DFT results

PBE predicts that Pb substituting for Al (site 1 of 2) in In2GaAl2Sb5 (Cm) (1 in 6) (remark: doubtful) has a substitution energy of 0.7 eV.
r²SCAN predicts that a Hg dopant on an Al site (HgAl) (site 2 of 3) in gallium aluminum phosphide GaAlP2 (P3m1) (1 in 9) (remark: doubtful) has a substitution energy of 2.7 eV.
PBEsol gives a Ni dopant on a Cu site (NiCu) in CuIrAl intermetallic (Pmmm) (1 in 8) a substitution energy of 0.3 eV.
PBE+D3(BJ) predicts that Ge substituting for Sb (next to 3 Al and 1 Ga) in Ga2AlAsSb2 (P3m1) (1 in 8) (remark: doubtful: it includes the strain energy of another functional's geometry) has a substitution energy of 0.5 eV.
r2SCAN+rVV10 gives a Sb dopant on a Te site (SbTe) (site 3 of 3) in Hf2SeTe3 (P3m1) (1 in 12) a substitution energy of 1.5 eV.
PBEsol predicts that a Sb dopant on a S site (SbS) (site 2 of 3) in Cd4S3Te (P3m1) (1 in 12) has a substitution energy of 2.1 eV.
r²SCAN gives an Al dopant on a Sn site (AlSn) (next to 4 Ge) in Sn3CGe2 (P3m1) (1 in 12) (remark: doubtful: it includes the strain energy of another functional's geometry) a substitution energy of -0.5 eV.
rev-vdW-DF2 predicts that a Cl dopant on a Se site (ClSe) in SnPbSSe (P3m1) (1 in 9) has a substitution energy of -0.5 eV.
LDA predicts that an As dopant on a Se site (AsSe) in GaInSeTe (R3m) (under -2.4% of biaxial strain in the (0001) plane (on the ordered crystal's own axes), 1 in 7) (remark: doubtful: it includes the strain energy of another functional's geometry) has a substitution energy of 1.3 eV.
PBEsol gives a S dopant on a Sb site (SSb) in Al3As2Sb (I-4m2) (1 in 5) (remark: doubtful: it includes the strain energy of another functional's geometry) a substitution energy of -0.7 eV.
revPBE gives a W dopant on a Nb site (WNb) in hafnium niobium nitride Hf2NbN3 (P-3m1) (1 in 4) (remark: doubtful: it includes the strain energy of another functional's geometry) a substitution energy of 2.5 eV.
r2SCAN+D3(BJ) gives N substituting for B in ThB2C (R-3m) (1 in 12) a substitution energy of 1.8 eV.
rev-vdW-DF2 gives a Br dopant on a Te site (BrTe) in cinnabar-phase cadmium telluride (1 in 12) (remark: doubtful: it includes the strain energy of another functional's geometry) a substitution energy of -0.3 eV.
optB88-vdW gives Ga substituting for Ti in HfTiO4 (P21212) (1 in 4) (remark: doubtful: it includes the strain energy of another functional's geometry) a substitution energy of 6.0 eV.
PBE predicts that a P dopant on an As site (PAs) in ThCr2Si2-type Ru2BaAs2 (1 in 10) has a substitution energy of -0.7 eV.
PET-OMat-S (machine-learned potential) predicts that an Au dopant on a Zn site (AuZn) in B2 ZnMn (Pm-3m) (1 in 16) has a substitution energy of 0.0 eV.
r2SCAN+D3(BJ) gives an As dopant on a S site (AsS) (site 3 of 3) in Sn2S3Se (P3m1) (1 in 12) (remark: doubtful: it includes the strain energy of another functional's geometry) a substitution energy of 2.0 eV.
PET-OMat-S (machine-learned potential) predicts that a Sn dopant on a Sb site (SnSb) in titanium antimonide Ti4Sb3 (I-43d) (1 in 12) has a substitution energy of 0.3 eV.
PBE gives an Al dopant on a Zn site (AlZn) (site 1 of 3) in LaPt2Zn intermetallic (P63/mmc) (1 in 6) (remark: doubtful: it includes the strain energy of another functional's geometry) a substitution energy of -0.6 eV.
PBE predicts that a Zr dopant on a Ti site (ZrTi) in lithium titanium oxide LiTiO2 (I41/amd) (1 in 8) has a substitution energy of 0.1 eV.
r²SCAN gives a P dopant on a S site (PS) in rock-salt scandium monosulfide (1 in 16) a substitution energy of 0.4 eV.
PBE predicts that P substituting for As in zinc-blende AlAs (F-43m) (1 in 16) has a substitution energy of -0.3 eV.
SCAN predicts that Zn substituting for Ni in PdNi (R-3m) (1 in 16) (remark: doubtful: it includes the strain energy of another functional's geometry) has a substitution energy of -0.6 eV.
PBE gives Nb substituting for Sn (next to 6 Se) in Sn2SSe3 (P3m1) (1 in 8) (remark: doubtful: it includes the strain energy of another functional's geometry) a substitution energy of -1.0 eV.
PBE predicts that a H dopant on an O site (HO) in antiperovskite SnCa3O (Pm-3m) (1 in 7) has a substitution energy of 5.9 eV.
SevenNet-l3i5 (machine-learned potential) predicts that a Zn dopant on an Ag site (ZnAg) in chalcopyrite silver indium selenide (I-42d) (1 in 8) has a substitution energy of -0.7 eV.
PET-OMat-S (machine-learned potential) gives Mn on a lattice site (MnMo) in body-centered cubic molybdenum (1 in 32) a substitution energy of 0.5 eV.
LDA predicts that Ge substituting for Bi in BiSbS2I2 (Pmc21) (1 in 4) (remark: doubtful: it includes the strain energy of another functional's geometry) has a substitution energy of 0.9 eV.
PBEsol gives a Ni dopant on a Cu site (NiCu) in RuCuAl4 intermetallic (I422) (1 in 4) a substitution energy of -0.8 eV.
PET-OMat-S (machine-learned potential) gives a Se dopant on a P site (SeP) (next to 3 Al and 1 In) in AlIn2P2As (P3m1) (1 in 8) a substitution energy of -0.1 eV.
LDA predicts that an Al dopant on a Si site (AlSi) in γ-iron orthosilicate (Fd-3m) (1 in 4) has a substitution energy of -0.3 eV.
PBEsol predicts that a C dopant on a N site (CN) in w-aluminum nitride (1 in 18) (remark: doubtful: it includes the strain energy of another functional's geometry) has a substitution energy of 5.1 eV.